DFT results

At the DFT-r2SCAN level, an O atom (bonded to 2 In and 1 Ga; 2.58 Å from the defect) at an O vacancy with one H 2.1 Å away (charge -1; as H on metal; the missing O was bonded to 1 In and 2 Ga; the metals nearest to the vacant site are Ga at 1.4 Å, In at 1.7 Å, Ga at 2.5 Å, Ga at 3.4 Å and Ga at 3.4 Å) in amorphous In-Ga oxide (In:Ga = 1:1) (remark: not checked against measurements; a learned potential made the glass; the structure isn't a minimum in HSE06; metals trap two of the electrons, and in HSE06 such forms are almost never as stable as charge +1; without the cell's charged background, about 0.2 eV higher per unit of positive charge; with the core hole its sign may differ) shows an O 1s binding energy shift in the initial-state approximation, relative to the O mean in the pristine film of 0.23 eV and an initial-state contribution to the O 1s binding energy shift, referenced to the same atom with no defect present of 0.22 eV.
At the r²SCAN+rVV10 level, Pca2₁ Hf0.5Zr0.5O2 ((011) thin film, 0% epitaxial strain, one Hf16Zr16O64 SQS supercell, lowest unconstrained path found for ferroelectric switching of 32 f.u.) (remark: not checked against measurements) shows an energy barrier for polarization reversal of 56.4 meV per formula unit.
According to harmonic transition-state theory on r²SCAN+rVV10//rev-vdW-DF2, HCOOH* to HCO* + OH* conversion on an acac-precovered Ir(111) surface (1.9 acac per nm²) (1.61 nm² cell, acac: acetylacetonate) (remark: the same calculation in rev-vdW-DF2 missed its lab check on clean surfaces' barriers) has a log₁₀ of the forward rate constant k_f (s⁻¹) at 200 °C of 9.3, a log₁₀ of the forward rate constant k_f (s⁻¹) at 300 °C of 9.7, a log₁₀ of the forward rate constant k_f (s⁻¹) at 400 °C of 10.0 and a 300 °C reverse rate constant per site at unit coverages, log10(k/s⁻¹) of 8.5.
According to HSE06 on r²SCAN geometries, an O atom (bonded to 3 In; to 4 In without the defect; 3.69 Å from the defect) at an O vacancy (charge +2; the missing O was bonded to 3 In and 1 Zn; nearest metals In at 2.0 Å, Zn at 2.2 Å, In at 2.2 Å, In at 2.9 Å and Zn at 3.1 Å) in a-In–Ga–Zn–O with cation ratio In:Ga:Zn = 10:1:1 (remark: such values missed their lab check; a learned potential made the glass; includes a lasting rearrangement of the glass) has a C_Q (e²qQ/h) of ¹⁷O of 4.27 MHz.
According to RPBE, C GB diffusion, Σ13 (510)[001] symmetric tilt boundary in bcc Mo (remark: the same calculation in r2SCAN missed its lab check) has an E_seg relative to the most stable bulk Mo site (negative = bound) of -2.36 eV.
According to DFT-r2SCAN, the Mn(Ga)-Si(Ga) complex in wurtzite gallium mononitride (P63mc) (charge +1, Cs symmetry, local vibrational mode: the 8th highest of 8, in a phonon gap) (remark: its lab check passed, but had no case like this) has a harmonic vibrational frequency shift on substituting ³⁰Si for the defect's ²⁸Si of -4.8 cm^-1.
At the rev-vdW-DF2//r²SCAN+rVV10 level, hexafluorobutadiene adsorbed on bare monoclinic HfO2(001) (coverage 0.95 per nm², reacted: split into C4F4 (on Hf and O) and 2 × F (on Hf), 2 C-F bonds opened) (remark: not checked against measurements; the surface is metastable, as it has a lower form; other products may be lower) shows a reaction energy for chemisorption from the gas, with reaction at the surface (negative = exothermic) of -5.02 eV.
At the r²SCAN on HSE06 geometries level, the Ga(Mg)-H(i) complex in rock-salt magnesium monoxide (charge -1, spin 1/2, about C3v symmetry, nucleus: O with 5 Mg at 2.01 to 2.11 Å and 1 Ga at 2.28 Å, 2.28 Å from the atom with the most spin, mean of 3 alike) (remark: this charge is never the stable one) shows a ¹⁷O quadrupolar coupling constant C_Q of -0.57 MHz and a Voronoi spin population of the atom of 0.095 electrons.
At the DFT-PBEsol level, P42/nmc tetragonal Hf0.5Zr0.5O2 containing 9.38% scandium and 9.38% vanadium on the metal sites (0 GPa, Hf13Zr13Sc3V3O64 quasirandom supercell, single configuration) (remark: the same calculation in r2SCAN+rVV10 missed its lab check; the tetragonal cell is distorted, and is tetragonal only on average) shows a mean static relative permittivity at constant strain of 41.7, an ε_min^S (static, smallest principal value) of 22.6, an intermediate principal value of the clamped static dielectric tensor of 46.4 and a highest principal static k value at fixed strain of 56.1.
At the DD-PBE0 on HSE06 geometries level, the Mg(Al)-N(O) complex in alpha-aluminium oxide (R-3c) (charge +3, spin 1/2, about C1 symmetry, nucleus: Al with 5 O at 1.73 to 1.92 Å, 2.34 Å from the atom with the most spin) shows a ²⁷Al C_Q of -5.48 MHz and a Voronoi spin population of the atom of 0.009 electrons.
At the HSE06 on r²SCAN+rVV10 geometries level, Si/C co-substituted zinc-blende AlN with cation-site Si and anion-site C fractions of 2.08% and 2.08% respectively (0 GPa, Al47SiCN47 quasirandom supercell, single configuration) (remark: not checked against measurements) shows a valence band offset relative to the wurtzite phase (anion-aligned) of 0.02 eV and a LUMO level relative to the wurtzite phase's LUMO, aligned at the anions of -1.34 eV.
According to r²SCAN+rVV10, the reaction O-Sn(NMe2)3* + H2O → O-Sn(NMe2)2(OH)* + HNMe2 (co-reactant's ligand exchange; following O-H* + Sn(NMe2)4 → O-Sn(NMe2)3* + HNMe2; the grafted Sn is bonded to one O and one OH of the surface) on hydroxylated wurtzite ZnO(0001) (5.6 bridging OH nm⁻²) (A = 1.08 nm² per surface cell) (remark: this method missed its lab check on barriers; a higher saddle may lie on the way; the barrier may be largely the molecule's release from another site; the polar slab has an unscreened field) has a ΔE‡ (from the adsorbed state) of 1.21 eV, a relative energy of the transition state (zero = separated reactants) of -0.08 eV and a backward barrier from the adsorbed products of 1.18 eV.
According to harmonic transition-state theory on RPBE//rev-vdW-DF2, the reaction RuO4* → RuO3* + O* on Ru(10-15) precovered with 8.9 CO per nm² (1.35 nm² cell) (remark: the layer rearranges into a higher form than its reference, and a lower one may exist; the barrier may be too high, as the path starts above the reactants' lowest state; the search may have missed a lower arrangement of the layer; the saddle is mainly another motion than the bond's breaking; may be too fast, as any rise to the separated fragments isn't counted) has a log₁₀ of the forward rate constant k_f (s⁻¹) at 200 °C of 5.1, a log₁₀ of the forward rate constant k_f (s⁻¹) at 300 °C of 6.4 and a log₁₀ of the forward rate constant k_f (s⁻¹) at 400 °C of 7.4.
According to r²SCAN on HSE06 geometries, the La(Zr)-Y(Zr) complex in m-zirconium oxide (charge -1, spin 1/2, about C1 symmetry, nucleus: Y with 7 O at 2.16 to 2.48 Å, part of the defect, 2.17 Å from the atom with the most spin) (remark: this charge is never the stable one) has a Voronoi spin population of the atom of -0.007 electrons.
At the r²SCAN on HSE06 geometries level, the Al(Si)-v(O) complex in zircon-type ZrSiO4 (charge +2, spin 1/2, about C1 symmetry, nucleus: Zr with 8 O at 2.13 to 2.32 Å, 4.73 Å from the atom with the most spin) (remark: the isotropic part lacks core polarization; in a test radical the isotropic part was over 25% off the all-electron value) shows a b(⁹¹Zr) (axial hf coupling, A∥ = a + 2b) of -0.45 MHz.
At the B2GP-PLYP-D3(BJ)//ωB97X-D3(BJ) level, the gas-phase dissociative ionization e⁻ + YCl3(PMe3) → YCl2(PMe3)⁺ + Cl + 2 e⁻ (remark: not checked against measurements) shows a thermochemical threshold at 0 K of 11.00 eV.
According to HSE06 on r²SCAN geometries, an O atom (bonded to 2 In and 2 Ga; 3.60 Å from the defect) at an O vacancy holding two H (charge +2; as one H on metal and a hydroxyl; the missing O was bonded to 3 In and 1 Zn; nearest metals In at 2.1 Å, In at 2.3 Å, Zn at 2.3 Å, In at 2.6 Å and Ga at 3.3 Å) in a-In–Ga–Zn–O with cation ratio In:Ga:Zn = 4:1:1 (remark: such values missed their lab check; a learned potential made the glass) has a C_Q (e²qQ/h) of ¹⁷O of -3.94 MHz.
According to ωB97M-V//ωB97X-D3(BJ), gaseous SbMe2(NEt2) (name: (diethylamido)dimethylantimony) (remark: not checked against measurements) has an IE_v of 7.60 eV and an IE_ad of 7.10 eV.
At the r²SCAN with HSE06 band edges level, the point defect Co(i) in B-niobia (C2/c) (remark: a lower state may be missing; less sure for a partly filled d or f shell; an unsure finite-size correction; the host's gap is unsure) shows an E(5+/4+) - E_VBM of 0.62 eV and an E_CBM - E(5+/4+) of 3.44 eV.
According to transition-state theory on r²SCAN+rVV10, the reaction Hf-N + H2 → Hf-H + H-N of one molecule with one Hf-N bond in Hf2Si2O5N2 (amorphous) (cleavage of one 2.05 Å bond selected for a low-lying TS, attacked Hf coordinated to 4 O and 1 N, departing N to 1 Si and 2 Hf at 99° and 122° relative to the cleaved bond) (remark: not checked against measurements; a learned potential made the glass; the attacked bond doesn't fully break; no tunnelling or back reaction) has a log10 of the pre-exponential factor in s⁻¹ at 25 °C, including the zero-point contribution of 13.8, a log10 of the pre-exponential factor in s⁻¹ at 400 °C, including the zero-point contribution of 13.3 and a log10 of the pre-exponential factor in s⁻¹ at 900 °C, including the zero-point contribution of 13.1.
According to PBEsol ΔSCF on r²SCAN+rVV10 geometries, a C atom (bonded to 3 H and N; C-N 1.47 Å; one of 9 alike) of intact adsorbed Ta(NMe2)5 on clean β-Si3N4(0001) slab (adsorbate coverage of 0.67 per nm²) (remark: its lab check passed, but had no case like this; the surface is metastable, as it has a lower form; at best metastable, as a reacted form is lower) has a binding energy E_b of the carbon 1s level with respect to the vacuum level of the surface without adsorbates (calibrated to one measured line) of 291.61 eV.
According to r²SCAN with HSE06 band edges, the point defect W(Mg) in MgZn3Se4 (P-43m) (ordered phase of the alloy) (remark: such peaks were too low in GaN) has a photoluminescence peak energy for radiative recombination of a valence-band hole with the defect in charge state +1 of 1.10 eV.
According to r²SCAN with HSE06 band edges, the point defect Au(Hf) in HfSiO4 (hafnium(IV) silicate) (I41/amd) (remark: a charge may not be stable; the carriers may be the host's own) has a max. stable charge state q of 3 e.
According to r²SCAN+rVV10, a bilayer of α-In2Se3-type Al2Te3 (fourfold side down) in AbBcA BcCaB stacking (sites labeled bottom to top, uppercase for anions and lowercase for cations) (remark: not checked against measurements; rough, as the gap is nearly or fully closed) has a valence band maximum at 0.26 of the way from Γ to M relative to the upper vacuum level of -5.854 eV, a wavefunction weight on layer 1 from the bottom at the valence band edge E_v of 0.00 %, a wavefunction weight on layer 2 from the bottom at the valence band edge E_v of 100 %, a CBM with respect to the top-surface vacuum level (at 0.96 of the distance from Γ to M) of -5.798 eV, a CBM weight on layer 1 from the bottom of 97 % and a CBM weight on layer 2 from the bottom of 3 %.
According to HSE06 (partly with r²SCAN force constants) + T-matrix, the point defect Gd(C) in diamond (carbon) (q = -1) (remark: not checked against measurements; from a small supercell, whose images affect the defect strongly) has a lowest frequency of resonant phonon scattering, identified from phase shifts, sharp or broad of 3.2 THz.
According to PBEsol on HSE06 geometries, the Mg(Al)-v(N) complex in wurtzite aluminium nitride (charge -1, spin 1/2, about Cs symmetry, nucleus: Al with 3 N at 1.90 Å, with the most spin) (remark: the isotropic part lacks core polarization) has an a_iso(²⁷Al) of 374 MHz and an axial part b of the aluminum-27 hyperfine interaction (A∥ = A_iso + 2b) of 23.8 MHz.
At the RPBE//rev-vdW-DF2 level, the surface reaction Si2H6* → SiH3SiH2* + H* on silicon-terminated CoSi2(111) precovered with 3.4 acac/nm² (1.49 nm² cell, acac: acetylacetonate) (remark: the layer has a lower arrangement that the search missed; the surface itself rearranges; the layer rearranges into a higher form than its reference, and a lower one may exist) shows a transition-state energy relative to the gas-phase reactant of 2.61 eV.
At the DFT-PBEsol level, the band of the bend of OH bonded to Al (one mode per cell) at the reacting site after the step O-AlMe(OiPr)* + H2O → O-Al(OH)(OiPr)* + CH4 (earlier: AlMe2(OiPr) monomer binds at O-H and loses Me as CH4) on a-InGaZnO4 (6.9 OH/nm²) (in-plane cell area of 1.2 nm²) (remark: not checked against measurements; one small patch, and a learned potential made the glass; the product may have lower forms; rough, from few k-points) shows an infrared band strength per cell, summed over the two in-plane axes of 5.1 km/mol.
At the rev-vdW-DF2 level, Ir(CH2CHCH2) adsorbed on the AlCl-precovered (5.9 nm⁻²), Al/Ir-terminated IrAl(110) surface (in-plane cell area 1.02 nm²) (remark: an adsorbed state may be short-lived) shows a Bader charge on the adsorbate (net) of -1.93 e, an adsorption-induced work function change of -0.22 eV and a maximum harmonic vibrational wavenumber of the adsorbate of 3108 cm^-1.
According to RPBE//r²SCAN+rVV10, the ligand transfer F* + Si(CH3)4 → CH3* + SiF(CH3)3, which hands CH3 to the added Ga atom (originally bonded to 6 F) on GaF3 (01-12) with one GaF3 unit added (surface area of 2.01 nm² per cell) (remark: not checked against measurements; a surface atom is also pulled from its site; the product has a lower form) has an overall reaction energy, separated reactants to separated products of -1.36 eV and an E_des(product) of 0.03 eV.
At the r²SCAN with semicore states level, an O atom (bonded to 2 Ga and 2 Zn at 1.88 to 2.22 Å) in non-crystalline Ga-Zn oxide of metal composition Ga:Zn = 1:1 (melt-quench model no. 4, without defects) (remark: such values missed their lab check; a learned potential made the glass) shows a C_Q (e²qQ/h) of ¹⁷O of -3.18 MHz.
At the r²SCAN+rVV10 level, (0001) cleavage of Bi2Se3 (bismuth triselenide) (R-3m) (tetradymite structure, both surfaces Se-terminated, split across an interplanar spacing of 2.80 Å) (remark: on a k-mesh that may miss the band edges) shows a calculated energy gap E_g with the separation across the cleavage plane rigidly increased by 0.15 Å of 0.65 eV, a calculated energy gap E_g with the separation across the cleavage plane rigidly increased by 0.3 Å of 0.69 eV, a calculated energy gap E_g with the separation across the cleavage plane rigidly increased by 0.45 Å of 0.72 eV, a calculated energy gap E_g with the separation across the cleavage plane rigidly increased by 0.6 Å of 0.74 eV, a calculated energy gap E_g with the separation across the cleavage plane rigidly increased by 0.8 Å of 0.75 eV and a calculated energy gap E_g with the separation across the cleavage plane rigidly increased by 1.05 Å of 0.77 eV.